## Ru substituting for Al at the Σ7 (321)[1̄11] symmetric tilt grain boundary in CsCl-type RuAl, substituting on the most open Al site, one antisite atom per 1.00 nm²
r²SCAN results
remark: not checked against measurements
impurity segregation energy with respect to a substitutional lattice site in bulk RuAl (negative if bound): -0.18 eV

## S substituting for Al at the coincidence interface of RuAl(110) with N-terminated TiN(111), substitutional solute on the Al sublattice at 1.0 Å from the interfacial plane, 1.64 nm² per solute, 13:21 supercell matching, rotation 11.3°, in-plane strain in TiN of 1.7% and -1.2%
r²SCAN results
remark: not checked against measurements; an idealized interface, with no sites tried inside the TiN
impurity segregation energy with respect to a substitutional lattice site in bulk RuAl (negative if bound): -0.17 eV